Computed values

crystal, symmetry, case, method, remark, volume per atom [Å3/atom]
CaZn2O3, P3m1, at 6 GPa, LDA, -, 12
Cr2PdB2, Immm, -, MACE-MPA-0 (machine-learned potential), not the ground state, 10